Calculations on the (0001) surface plane of α-quartz GeO2 (thickness t = 9.6 Å) with optB88-vdW yield a calculated minimum direct band gap of 3.495 eV. As measured, bulk GeO2 (hexagonal, quartz type, P3121) has a band gap of 6.6 eV. Calculations on the (001) surface plane of B27 FeB (thickness t = 8.0 Å) with DFT (PBE) yield a near-Fermi-level density of states (DOS, window half-width ≈ 0.2 eV) of 0.624 states/eV per atom, a spin polarization near the Fermi level of -32.87 % and a maximum site-projected spin moment of 2.052 Bohr magnetons. With DFT-LDA, we obtain for copper incorporated on the tin sublattice in Pb1 Se4 Sn3 [Pm-3m, cubic] (substituted fraction x = 1/12) a calculated electronic gap between occupied and empty levels of 0.000 eV. Calculations on the (11-20) surface plane of Tl [P63/mmc, hexagonal] (thickness t = 10.3 Å) with DFT (PBEsol) yield a mean nearest-neighbour distance of 3.288 Å, a slab thickness between the outermost nuclei of 8.087 Å and a minimum interatomic distance of 3.279 Å. Calculations on a neutral oxygen self-interstitial in Hf1 O6 Sr2 Zr1 [C2/m, monoclinic] (supercell size: 30 atoms) with DFT (PBEsol) yield a largest displacement magnitude among host-lattice atoms of 0.843 Å. Calculations on Ge1 S3 Se1 Sn1 [Pm, monoclinic] with PBE+D3(BJ) yield a mean atomic volume of 21.7 A^3/atom. With PET-OMat-S (machine-learned potential), we obtain for Ge1 Ni2 Si1 [Pmn21, orthorhombic] a G_Hill of 56.28 GPa and a VRH Young's modulus of 149.9 GPa. With SCAN, we obtain for a neutral In vacancy (site 1 of 2) in Mg3In2SiO8 [P1] (28-atom cell, from the pure elements) (remark: doubtful: it includes the strain energy of another functional's geometry) a ΔE_f of 9.27 eV.